DFT results

| Formula | Space group | Case | Theory | Remark | Result |
|---|---|---|---|---|---|
| monoclinic Zr$_3$Cd$_2$O$_8$ | C2/m, #12 | uniaxially strained by -1.6% along [001] | PBEsol | - | cell volume per atom 14 Å^3/atom |
| orthorhombic NbLi$_3$Se$_2$Te$_2$ | Cmm2, #35 | - | PBEsol | - | cell volume per atom 32 Å^3/atom |
| rhombohedral Zr$_6$CN$_5$ | R32, #155 | - | PET-OMat-S (machine-learned potential) | - | bulk elastic modulus 207 GPa |
| orthorhombic ordered Sn$_{0.5}$Ge$_{2.5}$Pb | Cmm2, #35 | - | PBEsol | - | Θ$_D$ (elastic) 205.1 K |
| FeCuN | P4/nmm | - | HSE06 | doubtful | second-order elastic constant C$_{44}$ 50.01 GPa; Poisson's ratio from the Hill-averaged bulk and shear moduli 0.302; longitudinal wave speed c$_L$ in a polycrystal 5.872 km/s; polycrystalline transverse sound velocity 3.129 km/s; Θ$_D$ (elastic) 470.1 K |
| trigonal ordered Ba$_{0.5}$Sr$_{0.5}$AgP | P$\bar{3}$m1, #164 | -2.4% isotropic strain within the (0001) plane | N12 | - | cell volume per atom 23 Å^3/atom |
| YNi2Zn | R-3m | - | TPSS | - | DOS near E$_F$ (about ±0.2 eV) 0.587 states/eV per atom; mean Fermi velocity ⟨v$_F$⟩ 4.012 10⁵ m/s |
| orthorhombic VZr$_3$CN | Imm2, #44 | - | HSE06 | - | ΔE$_f$ -0.9 eV atom⁻¹ |